Calculated properties

With r2SCAN meta-GGA, we obtain for Mo2TiSiC4 (P3m1, No. 156) (P3m1 ordered phase, 10% dissimilar pairs) a volume of 12.3 Å³ per atom.